Task: estimate the r²SCAN-D4//ωB97X-D3(BJ) result for the bimolecular gas-phase exchange ZrCl₄ + Al(C₂H₅)₃ → Zr(C₂H₅)Cl₃ + Al(C₂H₅)₂Cl (remark: not checked against measurements).
Answer: reaction enthalpy at 298 K 6.8 kJ/mol

Task: estimate the CCSD(T)//PBE0-D3(BJ) result for the gas-phase reaction Ti(N(CH3)2)4 → TiH(N(CH3)2)3 + CH3NCH2 (remark: not checked against measurements).
Answer: reaction enthalpy at 298 K 191.4 kJ/mol

Q: What does r²SCAN-D4//PBE0-D3(BJ) give for the gas-phase reaction Al(CH3CH(CH2)CH3)F2 → AlF2 + CH3CH(CH2)CH3 (remark: not checked against measurements)?
A: The reaction enthalpy at 298 K is 311.7 kJ/mol.

Q: What does CCSD(T)//PBE0-D3(BJ) give for the gas-phase reaction Ir(MeCp)(chd) + H2 → IrH(chd) + MeCpH (chd: 1,3-cyclohexadiene) (remark: not checked against measurements)?
A: The reaction enthalpy at 298 K is 251.6 kJ/mol.

Q: What does r²SCAN-D4//PBE0-D3(BJ) give for the gas-phase reaction P(OiPr)3 + NH3 → P(NH2)(OiPr)2 + iPrOH (remark: not checked against measurements)?
A: The reaction enthalpy at 298 K is 43.5 kJ/mol.

Task: estimate the optB88-vdW//PBE0-D3(BJ) result for the gas-phase reaction W((CH3)3CN)2(N(CH3)2)2 → W((CH3)3CN)2(CH3NCH2) + HN(CH3)2 (remark: not checked against measurements; a species has a lower, rearranged form).
Answer: reaction enthalpy at 298 K 262.9 kJ/mol

Q: What does PW6B95-D3(BJ)//ωB97X-D3(BJ) give for the bimolecular gas-phase exchange MoCl₅ + AlH₃ → MoHCl₄ + AlH₂Cl (remark: not checked against measurements)?
A: The reaction enthalpy at 298 K is -102.6 kJ/mol.

Task: estimate the r²SCAN-D4//PBE0-D3(BJ) result for the gas-phase reaction SnH3(NHMe) → SnH4 + HN=CH2 (remark: not checked against measurements).
Answer: reaction enthalpy at 298 K 96.7 kJ/mol

Task: estimate the ωB97M-V//PBE0-D3(BJ) result for the gas-phase reaction AlClF2 → AlClF + F (remark: not checked against measurements).
Answer: reaction enthalpy at 298 K 643.4 kJ/mol

Task: estimate the r²SCAN-D4//ωB97X-D3(BJ) result for the gas-phase ligand exchange CuCl + SiH(CH3)3 → CuH + SiCl(CH3)3 (remark: not checked against measurements).
Answer: reaction enthalpy at 298 K -4.9 kJ/mol

Task: estimate the r²SCAN-D4//PBE0-D3(BJ) result for the gas-phase reaction Pt(acac)2 + NH3 → Pt(NH2)(acac) + Hacac (acac: acetylacetonato) (remark: not checked against measurements).
Answer: reaction enthalpy at 298 K 155.4 kJ/mol

Task: estimate the ωB97M(2)//PBE0-D3(BJ) result for the gas-phase reaction Sb(OEt)3 → Sb(OH)(OEt)2 + C2H4 (remark: not checked against measurements).
Answer: reaction enthalpy at 298 K 56.1 kJ/mol

Task: estimate the ωB97M(2)//PBE0-D3(BJ) result for the gas-phase reaction Ru(cymene)(chd) → Ru(chd) + cymene (chd: 1,3-cyclohexadiene, cymene: p-cymene) (remark: not checked against measurements; far from the other functionals).
Answer: reaction enthalpy at 298 K 371.3 kJ/mol

Task: estimate the ωB97M-V//ωB97X-D3(BJ) result for the bimolecular gas-phase exchange TiCl₄ + SiH₂I₂ → TiCl₃I + SiH₂ClI (remark: not checked against measurements).
Answer: reaction enthalpy at 298 K -1.0 kJ/mol, Gibbs energy of reaction at 100 °C and 1 bar -6.9 kJ/mol, Gibbs energy of reaction at 200 °C and 1 bar -8.3 kJ/mol, Gibbs energy of reaction at 300 °C and 1 bar -9.7 kJ/mol and Gibbs energy of reaction at 400 °C and 1 bar -11.0 kJ/mol

Q: What does r²SCAN-D4//PBE0-D3(BJ) give for the gas-phase reaction ZrCpCl3 → ZrCpCl2 + Cl (remark: not checked against measurements)?
A: The reaction enthalpy at 298 K is 462.3 kJ/mol.

Task: estimate the CCSD(T)//PBE0-D3(BJ) result for the gas-phase reaction HBr → Br + H (remark: not checked against measurements).
Answer: reaction enthalpy at 298 K 361.8 kJ/mol

Q: What does PBE0-D3(BJ) give for the gas-phase reaction CH3C(CH2)CH3 → CH3C(CH2)CH2 + H?
A: The reaction enthalpy at 298 K is 355.5 kJ/mol and the reaction entropy at 298 K and 1 bar is 137 J/(mol K).

Task: estimate the PW6B95-D3(BJ)//ωB97X-D3(BJ) result for the gas-phase reaction H2O + SiH(OSiH3)3 → H2 + Si(OH)(OSiH3)3 (second reactant: a molecular model of a hydride; surface modeled: silica) (remark: not checked against measurements).
Answer: reaction enthalpy at 298 K -103.7 kJ/mol

Task: estimate the PW6B95-D3(BJ)//ωB97X-D3(BJ) result for the gas-phase protolysis SnCl4 + HCOOH → Sn(HCOO)Cl3 + HCl.
Answer: reaction enthalpy at 298 K 33.7 kJ/mol

Q: What does PBE0-D3(BJ)//ωB97X-D3(BJ) give for the gas-phase silylation Ru(acac)2(CO)2 + SiH4 → Ru(SiH3)(acac)(CO)2 + Hacac (Hacac: acetylacetone (enol), acac: acetylacetonate) (remark: not checked against measurements)?
A: The reaction enthalpy at 298 K is -9.2 kJ/mol.

Task: estimate the optB88-vdW//PBE0-D3(BJ) result for the gas-phase reaction Al(CH3CH(CH2)CH3)2(Me-amd) → Al(CH3CH(CH2)CH3)(Me-amd)(CH2) + CH3CHCH3 (Me-amd: N,N'-dimethylacetamidinate) (remark: not checked against measurements).
Answer: reaction enthalpy at 298 K 325.5 kJ/mol

Q: What does ωB97M-V//ωB97X-D3(BJ) give for the bimolecular gas-phase exchange SnCl₄ + Zn(C₂H₅)₂ → Sn(C₂H₅)Cl₃ + Zn(C₂H₅)Cl (remark: not checked against measurements)?
A: The reaction enthalpy at 298 K is -105.7 kJ/mol, the Gibbs energy of reaction at 100 °C and 1 bar is -110.1 kJ/mol, the Gibbs energy of reaction at 200 °C and 1 bar is -111.2 kJ/mol, the Gibbs energy of reaction at 300 °C and 1 bar is -112.2 kJ/mol and the Gibbs energy of reaction at 400 °C and 1 bar is -113.2 kJ/mol.

Q: What does optB88-vdW//PBE0-D3(BJ) give for the gas-phase reaction H2O2 → H2 + O2 (remark: not checked against measurements)?
A: The reaction enthalpy at 298 K is 104.3 kJ/mol.

Task: estimate the ωB97M-V//ωB97X-D3(BJ) result for the gas-phase reaction Hf(MeCp)2(CH3)2 + cyclo[NHSiH2NHSiH2] → Hf(cyclo[NSiH2NHSiH2])(MeCp)2(CH3) + CH4 (second reactant: a molecular model of a silazane ring of two Si; surface modeled: silicon nitride) (remark: not checked against measurements; a structure keeps a stray imaginary mode).
Answer: reaction enthalpy at 298 K -137.0 kJ/mol, Gibbs energy of reaction at 100 °C and 1 bar -121.4 kJ/mol, Gibbs energy of reaction at 200 °C and 1 bar -116.1 kJ/mol, Gibbs energy of reaction at 300 °C and 1 bar -110.4 kJ/mol and Gibbs energy of reaction at 400 °C and 1 bar -104.5 kJ/mol

Task: estimate the PW6B95-D3(BJ)//ωB97X-D3(BJ) result for the gas-phase ligand exchange MoO2Br2 + Al(N(CH3)2)3 → MoO2(N(CH3)2)Br + Al(N(CH3)2)2Br (remark: not checked against measurements).
Answer: reaction enthalpy at 298 K -66.0 kJ/mol

Task: estimate the CCSD(T)//PBE0-D3(BJ) result for the gas-phase reaction TaF4(OiPr) → TaHF4 + Me2CO (remark: not checked against measurements).
Answer: reaction enthalpy at 298 K 226.7 kJ/mol

Task: estimate the ωB97M-V//PBE0-D3(BJ) result for the gas-phase reaction SiH3OCH(CH2N(CH3)2)(CH3) → CH3N(CH3)CH2C(CH3)O + SiH4 (remark: not checked against measurements).
Answer: reaction enthalpy at 298 K 147.0 kJ/mol

Q: What does PBE0-D3(BJ) give for the gas-phase reaction Hf(N(CH3)2)3Cp → Hf(CH3NCH2)(N(CH3)2)Cp + HN(CH3)2 (remark: not checked against measurements)?
A: The reaction enthalpy at 298 K is 215.0 kJ/mol and the reaction entropy at 298 K and 1 bar is 170 J/(mol K).

Q: What does ωB97M(2)//PBE0-D3(BJ) give for the gas-phase reaction Ir(hfac)(chd) + NH3 → Ir(NH2)(chd) + Hhfac (chd: 1,3-cyclohexadiene, hfac: hexafluoroacetylacetonato) (remark: not checked against measurements)?
A: The reaction enthalpy at 298 K is 131.2 kJ/mol.

Task: estimate the r²SCAN-D4//ωB97X-D3(BJ) result for the bimolecular gas-phase exchange TiI₄ + SiH(CH₃)₃ → TiHI₃ + SiI(CH₃)₃ (remark: not checked against measurements).
Answer: reaction enthalpy at 298 K 81.9 kJ/mol

Task: estimate the CCSD(T)//PBE0-D3(BJ) result for the gas-phase reaction BiPh3 + H2O → BiPh2(OH) + C6H6 (remark: not checked against measurements).
Answer: reaction enthalpy at 298 K -14.3 kJ/mol

Task: estimate the PBE0-D3(BJ)//ωB97X-D3(BJ) result for the gas-phase protolysis Ir(C2H4)2Cp + HCl → Ir(C2H4)2Cl + CpH (remark: the same calculation in ωB97M-V missed its lab check on transition metals' reaction enthalpies).
Answer: reaction enthalpy at 298 K 114.9 kJ/mol